DFT results

We ran RPBE on rescaled r2SCAN geometries on (001) cleavage through a layer of substitutional Ta on Mo sites in MoSi2 (I4/mmm, no. 139) (C11b-type structure, Ta coverage 2.44 nm⁻² (1 per 4 in-plane primitive cells), neutral supercell, cut across a 1.33 Å interplanar gap, both faces Si-terminated) (remark: not checked against measurements) and found that its change in the rigid work of separation per Ta atom (from the pure crystal's) is -0.07 eV, its peak traction (in rigid separation, estimated at r2SCAN's peak opening) is 31.7 GPa and its relative change in the peak traction (from the pure crystal's, estimated at r2SCAN's peak opening) is -1.4 %.